Calculated properties

* cluster of 3 iron atoms on hydroxylated monoclinic HfO₂(1̄11) with terminal and bridging OH densities of 2.3 and 2.3 per nm², lowest-energy 3D or upright configuration: r2SCAN+rVV10 (remark: may include a change of the surface itself) smallest Fe-Fe separation within the cluster 2.22 Å, distance to the nearest surface O atom 2.04 Å, net Bader charge of the cluster 0.57 e, Hirshfeld-partitioned net spin moment on the supported cluster 8.7 μB, energy to detach the cluster from the support with its shape held frozen (positive if bound) 3.14 eV
* α-quartz silicon dioxide in P3₂21, S-B pair (S_O–B_Si), charge 0, spin 1/2, about C1 symmetry, nucleus: S with 1 Si at 2.09 Å, part of the defect and with the most spin: DFT-HSE06 CQ(³³S) -42.5 MHz, asymmetry parameter of the electric-field-gradient (EFG) tensor 0.77, net spin within the atom's Voronoi cell 0.870 electrons, s contribution to the site's PAW-sphere spin magnetisation 0.015 electrons, p contribution to the site's PAW-sphere spin magnetisation 0.517 electrons, atomic d spin population ρd (PAW sphere) 0.002 electrons
* the reaction Ru(acac)2(CO)2(g) + 2 Al(CH3)3(g) → Ru(s) + 2 Al(acac)(CH3)2(g) + CH3CCH(g) + HCHO(g) + 1/2 O2(g), acac: acetylacetonate: ωB97M(2) with measured sublimation enthalpies (remark: the same calculation in ωB97M-V missed its lab check) 298 K reaction enthalpy 0.64 eV